DFT results

crystal & symmetry & system & theory & remark & ²⁷Al isotropic hyperfine coupling constant [MHz] & ²⁷Al anisotropic hyperfine constant b (A∥ = a + 2b) [MHz] \\
\hline
α-Al2O3 & R-3c & Cl on O's site next to a vacancy of Al, charge -1, spin 1/2, about C1 symmetry, nucleus: Al with 6 O at 1.82 to 1.99 Å, 1.93 Å from the atom with the most spin & r²SCAN on HSE06 geometries & the isotropic part lacks core polarization & -19.7 & 0.84 \\
aluminum nitride & - & O–vacancy defect pair (O_N–Vac_Al), charge 0, spin 1, about Cs symmetry, nucleus: Al with 4 N at 1.87 to 1.89 Å, 1.87 Å from the atom with the most spin, mean of 2 alike, the lower in isotropic coupling's size of 2 such & PBEsol on HSE06 geometries & the isotropic part lacks core polarization & -10.7 & 0.35 \\